In experiments on SiO2 (amorphous), the mean surface energy is 0.26 J/m² (296 K, total surface energy (enthalpy), heat of solution). With RPBE+D3, we obtain for rutile-type SiO2(100) surface (4.2 Å thick layer) (remark: doubtful: it includes the strain energy of another functional's geometry) a surface energy of 1.22 J/m².

Experiment gives the (111) surface of CaF2 (Fm-3m) a surface energy of 0.45 J/m² (single crystal, (111) face, low temperature, cleavage). Calculations on α-CaF2(111) surface (12.7 Å thick layer) with PET-MAD-S 1.6 (machine-learned potential) yield a surface energy of 0.50 J/m².

With PBE, we obtain for L11 PtCo(11-20) surface (space group R-3m) (6.8 Å thick layer) a surface energy of 1.96 J/m².

With PBE, we obtain for the (110) surface of BeZnSe2 (space group I-42d) (7.8 Å film) a surface energy of 0.38 J/m².

Calculations on the (001) surface of RuNiSi2 (space group P21) (13.7 Å film) with PET-OMat-S+D3(BJ) (machine-learned potential) yield a surface energy of 2.59 J/m².

Calculations on the (010) surface of Ta2O5 (space group Pmmn) (13.1 Å film) with SevenNet-0 (machine-learned potential) yield a surface energy of 0.61 J/m².

Calculations on orthorhombic PtPd2Ni3Si3(010) surface (space group Amm2) (10.6 Å thick layer) with PET-OMAD-S (machine-learned potential) yield a surface energy of 1.96 J/m².

Calculations on the (11-20) surface of GaAlP2 (space group P3m1) (9.6 Å film) with r2SCAN yield a surface energy of 0.88 J/m².

With PBEsol, we obtain for orthorhombic ordered Hf0.5Zr0.5O2(100) surface (space group Cmmm) (3.4 Å thick layer) a surface energy of 2.10 J/m².

Experiment gives Ga (Cmce) a mean surface energy of 0.77 J/m² (293 K). Calculations on orthorhombic Ga(001) surface (space group Cmce) (11.6 Å thick layer) with PBEsol (remark: doubtful: it includes the strain energy of another functional's geometry) yield a surface energy of 0.71 J/m².

With vdW-DF-C09, we obtain for C54 TiSi2(110) surface (space group Fddd) (8.2 Å thick layer) (remark: doubtful: it includes the strain energy of another functional's geometry) a surface energy of 2.72 J/m².

Calculations on the (100) surface of Co2ZrSi2 (space group I4/mmm) (3.7 Å film) with LDA (remark: doubtful: it includes the strain energy of another functional's geometry) yield a surface energy of 2.80 J/m².

Calculations on the (010) surface of PtNiGeSi (space group P21/m) (5.4 Å film) with r2SCAN yield a surface energy of 1.54 J/m².

Calculations on monoclinic InGaAl2N4(010) surface (space group Cm) (8.1 Å thick layer) with SevenNet-0 (machine-learned potential) yield a surface energy of 1.52 J/m².

With PET-OMAD-S (machine-learned potential), we obtain for cubic PdAl2(111) surface (space group Fm-3m) (10.3 Å thick layer) a surface energy of 1.15 J/m².

Calculations on the (11-20) surface of BeZnO2 (space group P3m1) (7.4 Å film) with rSCAN (remark: doubtful: it includes the strain energy of another functional's geometry) yield a surface energy of 0.75 J/m².

With PBE, we obtain for monoclinic CdSb4(001) surface (space group P21/c) (4.5 Å thick layer) a surface energy of 0.26 J/m².

In the lab, Pt (Fm-3m) shows a mean surface energy of 2.28 J/m² (polycrystal). With PBE, we obtain for fcc Pt(111) surface (15.9 Å thick layer) (remark: doubtful: it includes the strain energy of another functional's geometry) a surface energy of 1.45 J/m².

Calculations on the (11-20) surface of ZnSnAs2 (space group P3m1) (8.4 Å film) with PBE yield a surface energy of 0.44 J/m².

With PBE, we obtain for the (101) surface of CoNiSi4 (space group P4/mmm) (9.3 Å film) a surface energy of 1.25 J/m².

With PBEsol, we obtain for orthorhombic Ti2Nb3CN4(010) surface (space group Immm) (6.5 Å thick layer) a surface energy of 1.60 J/m².

Calculations on trigonal Co2Ni(0001) surface (space group P-3m1) (12.0 Å thick layer) with LDA (remark: doubtful: it includes the strain energy of another functional's geometry) yield a surface energy of 2.96 J/m².

Calculations on S-phase MgCuAl2(001) surface (7.0 Å thick layer) with LDA (remark: doubtful: it includes the strain energy of another functional's geometry) yield a surface energy of 1.59 J/m².

Calculations on rhombohedral ordered Ga0.5Al0.5Sb(11-20) surface (space group R3m) (6.5 Å thick layer) with SevenNet-0 (machine-learned potential) yield a surface energy of 0.40 J/m².